Formula; System; Functional; Remark; Result
shorted capacitor of wurtzite Al0.67Sc0.33N (0001) between a platinum (111) bottom electrode and a tungsten (110) top electrode; 8 cation planes thick, ordered alloy with zigzag chains of the rarer cation, fcc Pt and bcc W strained to fit the film, abrupt single-domain model, polarized toward the top interface; r2SCAN+rVV10; "not checked against measurements; an electrode reconstructed"; out-of-plane electric field in the film (negative if it opposes the polarization) -2.1 MV/cm
a shorted capacitor of wurtzite Al0.67Sc0.33N (0001) on Pt(111) and under Pd(111); 8 cation planes thick, ordered alloy with zigzag chains of the rarer cation, fcc Pt and fcc Pd strained to fit the film, abrupt single-domain model, polarized away from the top interface; PBEsol on r2SCAN+rVV10 geometries; not checked against measurements; out-of-plane electric field in the film (negative if it opposes the polarization) 0.6 MV/cm
polar Pca2_1 Hf0.5Zr0.5O2(001) slab between the Ta faces of two TaN(111) electrodes shorted together; 8 cation planes thick, ordered alloy, rock-salt TaN strained to fit the film, abrupt single-domain model, polarization counted from cubic fluorite, with 1 O removed for each outermost cation at its top interface, polarized away from the top interface; RPBE on r2SCAN+rVV10 geometries; not checked against measurements; out-of-plane electric field in the film (negative if it opposes the polarization) 1.9 MV/cm
a shorted capacitor of polar (Pca21) Hf0.5Zr0.5O2 (001) between W(110) electrodes; 8 cation planes thick, ordered alloy, bcc W strained to fit the film, abrupt single-domain model, polarization counted from cubic fluorite, with Ta in place of the metal of the electrode's first plane at its top interface, polarized away from the top interface; LDA on r2SCAN+rVV10 geometries; not checked against measurements; out-of-plane electric field in the film (negative if it opposes the polarization) 3.3 MV/cm
ZrN/Al0.75Y0.25N/ZrN stack in short circuit ((0001)-oriented wurtzite film, Zr-terminated (111) electrodes); thickness = 8 cation planes, lower-concentration cation in ordered zigzag chains, misfit strain applied to the rock-salt ZrN electrodes, abrupt interfaces and a single domain assumed; PBEsol on r2SCAN+rVV10 geometries; "not checked against measurements; carriers spilled into the film in r2SCAN+rVV10, so barriers and fields reflect a pinned band edge, not the interface"; out-of-plane electric field in the film (negative if it opposes the polarization) 8.5 MV/cm
shorted metal-ferroelectric-metal structure of Pca2_1 Hf0.5Zr0.5O2(001) with Mo(110) as top and bottom electrodes; 8 cation layers thick, ordered alloy, bcc Mo strained to match the film, abrupt interfaces, single domain, polarization relative to cubic fluorite, 1/2 extra H per outermost cation at the top interface, P pointing toward that interface; r2SCAN+rVV10; not checked against measurements; out-of-plane electric field in the film (negative if it opposes the polarization) 1.7 MV/cm
polar o-phase (Pca21) Hf0.5Zr0.5O2 (111) layer between two grounded Ir (111) contacts; 6 cation planes thick, ordered alloy, fcc Ir strained to fit the film, abrupt single-domain model, polarization counted from cubic fluorite, with 1/2 F added for each outermost cation at its top interface, polarized toward the top interface; r2SCAN+rVV10; not checked against measurements; out-of-plane electric field in the film (negative if it opposes the polarization) 1.8 MV/cm
short-circuited Ir(110)/HfO2(100)/Ir(110) capacitor with a tetragonal (P42/nmc) film; 8-cation-layer film on the polar-phase lattice, indexed pseudocubically, 4-fold axis in the plane parallel to the polar phase's long axis, fcc Ir coherently strained to the film, sharp interfaces, monodomain; PBEsol on r2SCAN+rVV10 geometries; not checked against measurements; out-of-plane electric field in the film (magnitude) 0.2 MV/cm
TiN/AlN/TiN stack in short circuit ((0001)-oriented wurtzite film, Ti-terminated (111) electrodes); 8 cation planes thick, rock-salt TiN strained to fit the film, abrupt single-domain model, with 1/3 N added for each outermost cation at its top interface, polarized away from the top interface; PBEsol on r2SCAN+rVV10 geometries; not checked against measurements; out-of-plane electric field in the film (negative if it opposes the polarization) -2.6 MV/cm
a shorted capacitor of tetragonal (P4mm) BaTiO3 (001) on SrO-ended SrRuO3(001) and under SrO-ended SrVO3(001); 17 cation planes thick, ending in TiO2, cubic perovskite SrRuO3 and cubic perovskite SrVO3 strained to fit the film, abrupt single-domain model, polarized away from the top interface, reached by spontaneous reversal from the opposite polarity; PBEsol on r2SCAN+rVV10 geometries; "not checked against measurements; sensitive to spin; a band edge is near the Fermi level in r2SCAN+rVV10, so carriers may spill into the film"; out-of-plane electric field in the film (negative if it opposes the polarization) -1.1 MV/cm
polar Pca2_1 Hf0.5Zr0.5O2(001) slab between the N faces of two TiN(111) electrodes shorted together; thickness 8 cation planes, ordered alloy, rock-salt TiN strained to the film's in-plane lattice, abrupt single-domain, P relative to the cubic fluorite reference, top interface reduced by 1/2 O per outermost cation, P oriented away from the top interface; PBEsol on r2SCAN+rVV10 geometries; not checked against measurements; out-of-plane electric field in the film (negative if it opposes the polarization) 10.1 MV/cm
CoSi2/Al0.86B0.14N/CoSi2 stack in short circuit ((0001)-oriented wurtzite film, Si-terminated (111) electrodes); 8 cation planes, ordered alloy, rarer cation in zigzag chains, CoSi2 (fluorite structure) strained to fit, abrupt single-domain slab; r2SCAN+rVV10; "not checked against measurements; the electrode is strained by up to 7.1%; an electrode reconstructed"; out-of-plane electric field in the film (negative if it opposes the polarization) 1.7 MV/cm